gas-phase dissociative ionization e⁻ + MgH(OEt) → MgH⁺ + OEt + 2 e⁻; r²SCAN-D4//ωB97X-D3(BJ) (remark: not checked against measurements; a structure keeps a stray imaginary mode); thermodynamic energy threshold E$_{thr}$ at 0 K: 10.94 eV
dissociative attachment process e + PF$_{3}$ → F⁻ + PF$_{2}$ in the gas phase; ωB97M-V//ωB97X-D3(BJ) (remark: not checked against measurements); thermodynamic energy threshold E$_{thr}$ at 0 K: 2.32 eV
BH⁺ + H + 2e⁻ channel in electron ionization of gaseous BH$_{2}$; B2GP-PLYP-D3(BJ)//ωB97X-D3(BJ) (remark: not checked against measurements); thermodynamic energy threshold E$_{thr}$ at 0 K: 13.12 eV
the gas-phase ion-pair formation e⁻ + SiH2(iBu) → SiH(iBu)⁺ + H⁻ + e⁻; CCSD(T)//ωB97X-D3(BJ) (remark: not checked against measurements); thermodynamic energy threshold E$_{thr}$ at 0 K: 10.03 eV
SnCl$_{2}$(OH)⁺ + Cl + 2e⁻ channel in electron ionization of gaseous SnCl$_{3}$(OH); r²SCAN-D4//ωB97X-D3(BJ) (remark: not checked against measurements); thermodynamic energy threshold E$_{thr}$ at 0 K: 12.09 eV
the gas-phase dissociative ionization e⁻ + nPrCHO → CH3CH2CHCHO + H⁺ + 2 e⁻, parent molecule: butanal; CCSD(T)//ωB97X-D3(BJ); thermodynamic energy threshold E$_{thr}$ at 0 K: 17.45 eV
the gas-phase ion-pair formation e⁻ + Ti(NH2)3 → Ti(NH2)2⁺ + NH2⁻ + e⁻; PBE0-D3(BJ)//ωB97X-D3(BJ) (remark: not checked against measurements); thermodynamic energy threshold E$_{thr}$ at 0 K: 9.79 eV
gas-phase dissociative electron attachment e⁻ + RuMeF2 → RuMeF⁻ + F; r²SCAN-D4//ωB97X-D3(BJ) (remark: not checked against measurements; a structure keeps a stray imaginary mode); thermodynamic energy threshold E$_{thr}$ at 0 K: 3.28 eV
the gas-phase ion-pair formation e⁻ + Ga(SiMe3)Cl2 → GaCl2⁻ + SiMe3⁺ + e⁻; ωB97M-V//ωB97X-D3(BJ) (remark: not checked against measurements); thermodynamic energy threshold E$_{thr}$ at 0 K: 6.12 eV
dissociative ionization of gaseous CH$_{3}$Br into CH$_{3}$ + Br⁺ + 2 e⁻ by electron impact; ωB97M-V//ωB97X-D3(BJ); thermodynamic energy threshold E$_{thr}$ at 0 K: 14.61 eV
dissociative attachment process e + PtOBr → Br⁻ + PtO in the gas phase; PBE0-D3(BJ)//ωB97X-D3(BJ) (remark: not checked against measurements; a ground state's spin is unsure); thermodynamic energy threshold E$_{thr}$ at 0 K: -0.37 eV
gas-phase dissociative ionization e⁻ + TiCl3(OMe) → TiCl3⁺ + OCH3 + 2 e⁻; ωB97M-V//ωB97X-D3(BJ) (remark: not checked against measurements); thermodynamic energy threshold E$_{thr}$ at 0 K: 12.99 eV
gas-phase ion-pair formation e⁻ + SiCpH3 → SiH3⁺ + Cp⁻ + e⁻; CCSD(T)//ωB97X-D3(BJ) (remark: not checked against measurements); thermodynamic energy threshold E$_{thr}$ at 0 K: 9.30 eV
the gas-phase dissociative electron attachment e⁻ + BBr2I → BBr2 + I⁻; B2GP-PLYP-D3(BJ)//ωB97X-D3(BJ) (remark: not checked against measurements); thermodynamic energy threshold E$_{thr}$ at 0 K: 0.46 eV
gas-phase dissociative ionization e⁻ + PdCp(NH2) → PdCp + NH2⁺ + 2 e⁻; ωB97M-V//ωB97X-D3(BJ) (remark: not checked against measurements; a structure keeps a stray imaginary mode); thermodynamic energy threshold E$_{thr}$ at 0 K: 13.18 eV
gas-phase dissociative ionization e⁻ + GaEt3 → GaEt2⁺ + C2H5 + 2 e⁻; r²SCAN-D4//ωB97X-D3(BJ) (remark: not checked against measurements); thermodynamic energy threshold E$_{thr}$ at 0 K: 8.56 eV